Computed values

Formula & Space group & Functional & Energy with respect to the hexagonal close-packed structure [meV per atom] \\
\hline
Xe & Im$\bar{3}$m & PET-OMat-S+D3(BJ) (machine-learned potential) & 5.72 \\